With LDA, we obtain for PtSeTe [P3m1] a DOS within ~0.2 eV of EF of 0.346 states/eV per atom and an average band velocity magnitude at EF of 5.478 10⁵ m/s.

With PBEsol, we obtain for TaNb4N5 [R-3m] a DOS within ~0.2 eV of EF of 0.476 states/eV per atom.

With rev-vdW-DF2, we obtain for SiC [Pmma] (in the unit cell of GeC) a DOS within ~0.2 eV of EF of 0.133 states/eV per atom.

With PBE, we obtain for ordered Hf0.25Ti0.75Si [Pm] ((001) plane strained biaxially by -1%) a DOS within ~0.2 eV of EF of 0.283 states/eV per atom.

With LDA, we obtain for ordered Co2Sn0.5Ge0.5 [P-6m2] a DOS within ~0.2 eV of EF of 1.336 states/eV per atom and a maximum local spin moment of 0.000 μ_B.

With PBE, we obtain for rock-salt VC a DOS within ~0.2 eV of EF of 0.574 states/eV per atom and an average band velocity magnitude at EF of 4.604 10⁵ m/s.

With PBEsol, we obtain for BiSmCuO4 [I4mm] a DOS within ~0.2 eV of EF of 0.869 states/eV per atom, a spin polarization around the Fermi energy of 88.95 % and a maximum local spin moment of 5.033 μ_B.

Calculations on hcp Os (-1% uniaxial deformation along [11-20]) with PBE yield a DOS within ~0.2 eV of EF of 0.574 states/eV per atom and an average band velocity magnitude at EF of 7.997 10⁵ m/s.

Calculations on Cu2AlSb [Pmn2_1] (in the unit cell of Ni2AlSb) with r²SCAN+rVV10 yield a DOS within ~0.2 eV of EF of 0.338 states/eV per atom.

With PBE, we obtain for ordered Hf0.5Ti0.5Si2 [Amm2] a DOS within ~0.2 eV of EF of 0.223 states/eV per atom.

With BLYP, we obtain for Ti2RhAl [P4/mmm] a DOS within ~0.2 eV of EF of 1.093 states/eV per atom and an average band velocity magnitude at EF of 3.292 10⁵ m/s.

Calculations on VMo2CrN4 [P-6m2] with PBEsol yield a DOS within ~0.2 eV of EF of 0.464 states/eV per atom.

Calculations on TiNBr [Cmmm] (at 6 GPa) with r2SCAN yield a DOS within ~0.2 eV of EF of 0.246 states/eV per atom.

With PBE, we obtain for WReO6 [P4/mmm] a DOS within ~0.2 eV of EF of 0.177 states/eV per atom.

Calculations on TaTiC2 [P4/mmm] (+0.8% uniaxial deformation along [100]) with SCAN yield a DOS within ~0.2 eV of EF of 0.279 states/eV per atom and an average band velocity magnitude at EF of 7.418 10⁵ m/s.

Calculations on Cu5Ge2 [R-3m] with r2SCAN yield a DOS within ~0.2 eV of EF of 0.300 states/eV per atom.

With LDA, we obtain for MnNiSSe [Pmc2_1] (-0.5% uniaxial deformation along [100]) a DOS within ~0.2 eV of EF of 0.428 states/eV per atom, a spin polarization around the Fermi energy of 76.90 % and a maximum local spin moment of 3.603 μ_B.

Calculations on RhPt [P4/mmm] (ε_biax = +1.6% in the (110) plane, all other strains zero) with PBEsol yield a DOS within ~0.2 eV of EF of 1.821 states/eV per atom, an energy relative to the unstrained structure of 13.79 meV/atom and an average in-plane stress (σxx + σyy)/2 (tensile > 0) of 9.368 GPa.

With optB88-vdW, we obtain for GeSi4C [P3m1] a DOS within ~0.2 eV of EF of 0.084 states/eV per atom.

With PBEsol, we obtain for MoCrAl [I4mm] a DOS within ~0.2 eV of EF of 0.891 states/eV per atom and an average band velocity magnitude at EF of 2.762 10⁵ m/s.

With r2SCAN, we obtain for AgCuIn [P3m1] a DOS within ~0.2 eV of EF of 0.211 states/eV per atom.

With LDA (VWN), we obtain for Mn6GaSnC2 [P4/mmm] a DOS within ~0.2 eV of EF of 0.798 states/eV per atom, a spin polarization around the Fermi energy of -39.88 % and a maximum local spin moment of 1.113 μ_B.

Calculations on HfNbSi2 [R-3m] with PBEsol yield a DOS within ~0.2 eV of EF of 0.552 states/eV per atom and an average band velocity magnitude at EF of 4.094 10⁵ m/s.

Calculations on LiPd2Sn [Fm-3m] with BLYP yield a DOS within ~0.2 eV of EF of 0.420 states/eV per atom, an average band velocity magnitude at EF of 8.375 10⁵ m/s, a G_VRH of 18.25 GPa, a VRH Young's modulus of 51.05 GPa, an elastic stiffness coefficient c11 of 93.24 GPa and an elastic stiffness coefficient c12 of 79.53 GPa.